At the PBEsol level, a Sb dopant on a Fe site in L12 FePd3 (25% Sb substitution) shows an electronic density of states near the Fermi level (within about 0.4 eV) of 0.939 states/eV per atom, a spin polarisation of the electronic states near the Fermi level of -45.51 %, a total magnetization of the cell of 12.71 μB and a maximum spin magnetic moment on a single atom of 3.320 μB. According to vdW-DF-cx, tetragonal BaO10 [P4/mmm, tetragonal] has an electronic density of states near the Fermi level (within about 0.4 eV) of 0.927 states/eV per atom. At the r2SCAN+D3(BJ)-ATM+SOC level, a P dopant on a S site (site 4 of 7) in trigonal NbS7TeW3 [P3m1, trigonal] (on 1 of 21 sublattice sites) shows an electronic density of states near the Fermi level (within about 0.4 eV) of 0.329 states/eV per atom. At the rVV10 level, a Cl dopant on a S site in rhombohedral PS2Zr2 [R-3m, rhombohedral] (on 1 of 14 sublattice sites) shows an electronic density of states near the Fermi level (within about 0.4 eV) of 0.351 states/eV per atom. At the r2SCAN level, As substituting for Ge in Mg2Cu3Ge [R-3m] (1 in 4) shows an electronic density of states near the Fermi level (within about 0.4 eV) of 0.251 states/eV per atom. According to PBEsol+U, an Y dopant on a Gd site in trigonal Al2GdSi2 [P-3m1, trigonal] (on 1 of 6 sublattice sites) has an electronic density of states near the Fermi level (within about 0.4 eV) of 0.316 states/eV per atom, a spin polarisation of the electronic states near the Fermi level of 6.12 %, a total magnetization of the cell of 35.83 μB and a maximum spin magnetic moment on a single atom of 6.926 μB. At the r2SCAN level, RhPdZnAl [P4mm] shows an electronic density of states near the Fermi level (within about 0.4 eV) of 0.297 states/eV per atom. At the MS-B86bl level, Hf2MnCo3 [P63/mmc] (remark: not the ground state) shows an electronic density of states near the Fermi level (within about 0.4 eV) of 0.944 states/eV per atom, a spin polarisation of the electronic states near the Fermi level of -16.14 % and a maximum spin magnetic moment on a single atom of 2.236 μB. According to PBEsol, a Mn dopant on a Ni site (10-fold site) in tetragonal InNi5V [P4/mmm, tetragonal] (on 1 of 20 sublattice sites) has an electronic density of states near the Fermi level (within about 0.4 eV) of 0.697 states/eV per atom, a spin polarisation of the electronic states near the Fermi level of -19.19 %, a total magnetization of the cell of 1.926 μB and a maximum spin magnetic moment on a single atom of 2.246 μB. According to HSE06, tetragonal Fe4MnNiPt4 [P4mm, tetragonal] (remark: not the ground state; doubtful: the cell isn't fully relaxed) has an electronic density of states near the Fermi level (within about 0.4 eV) of 0.358 states/eV per atom, a spin polarisation of the electronic states near the Fermi level of -42.89 % and a maximum spin magnetic moment on a single atom of 4.194 μB. According to PBEsol, a neutral H interstitial in Nb2Mo3 [P4/mmm] (40-atom cell) has an electronic density of states near the Fermi level (within about 0.4 eV) of 0.572 states/eV per atom. At the LDA level, a Fe dopant on a Cu site in orthorhombic CuGaZr [Pnma, orthorhombic] (on 1 of 8 sublattice sites) shows an electronic density of states near the Fermi level (within about 0.4 eV) of 0.671 states/eV per atom. At the r2SCAN level, a neutral Pt-on-Y antisite defect in tetragonal AgGe4Pt3Y2 [P-4m2, tetragonal] (supercell of 30 atoms) shows an electronic density of states near the Fermi level (within about 0.4 eV) of 0.392 states/eV per atom. At the LDA level, a neutral Mo-on-Te antisite (site 4 of 4) in TiMo3Te8 [Pmm2] (24-atom cell) shows an electronic density of states near the Fermi level (within about 0.4 eV) of 0.617 states/eV per atom. According to PBEsol, a neutral missing Ru atom (next to 2 Al and 6 Ti) in orthorhombic Al2RhRu3Ti2 [Pmm2, orthorhombic] (supercell of 32 atoms) has an electronic density of states near the Fermi level (within about 0.4 eV) of 0.416 states/eV per atom. According to PBEsol, a Li dopant on a Ni site (site 2 of 4) in orthorhombic MnNi5Pt2 [Pmmm, orthorhombic] (on 1 of 20 sublattice sites) has an electronic density of states near the Fermi level (within about 0.4 eV) of 1.348 states/eV per atom, a spin polarisation of the electronic states near the Fermi level of -13.76 %, a total magnetization of the cell of 24.72 μB and a maximum spin magnetic moment on a single atom of 3.244 μB. According to r2SCAN, a vanadium dopant on a Ru site in B2 ruthenium monoaluminide [Pm-3m, cubic] (on 1 of 16 sublattice sites) has an electronic density of states near the Fermi level (within about 0.4 eV) of 0.612 states/eV per atom. According to r2SCAN+rVV10, a neutral missing Zr atom (site 1 of 2) in trigonal Hf2NbS10Zr2 [P3m1, trigonal] (supercell of 45 atoms) (remark: doubtful: the cells may differ in a second way, such as a distortion that only some of them made, so their differences needn't come from the stated change) has an electronic density of states near the Fermi level (within about 0.4 eV) of 0.112 states/eV per atom. At the r2SCAN level, a neutral Mg-on-Pt antisite defect in monoclinic Al2MgPdPt2Zr3 [Cm, monoclinic] (supercell of 27 atoms) shows an electronic density of states near the Fermi level (within about 0.4 eV) of 0.505 states/eV per atom. At the HSE06 level, monoclinic Al3Cu8Ni [C2, monoclinic] shows an electronic density of states near the Fermi level (within about 0.4 eV) of 0.269 states/eV per atom. According to rVV10, a neutral missing S atom (site 2 of 5) in triclinic Hf2S5Te3Zr2 [P1, triclinic] (supercell of 24 atoms) (remark: doubtful: it relaxed to a cell whose proportions differ from the given one's by over 8%) has an electronic density of states near the Fermi level (within about 0.4 eV) of 0.471 states/eV per atom. According to r2SCAN, a Fe dopant on a W site in hP12-tungsten diboride (on 1 of 16 sublattice sites) has an electronic density of states near the Fermi level (within about 0.4 eV) of 0.261 states/eV per atom, a spin polarisation of the electronic states near the Fermi level of -4.04 %, a total magnetization of the cell of 2.43 μB and a maximum spin magnetic moment on a single atom of 2.495 μB. At the r2SCAN+SOC level, a Mg dopant on a Pt site in rhombohedral PtTe [R-3m, rhombohedral] (12.5% Mg substitution) shows an electronic density of states near the Fermi level (within about 0.4 eV) of 0.476 states/eV per atom. According to HSE12s, a Hf dopant on a Co site in γ′-Co3Ta (on 1 of 24 sublattice sites) has an electronic density of states near the Fermi level (within about 0.4 eV) of 0.263 states/eV per atom.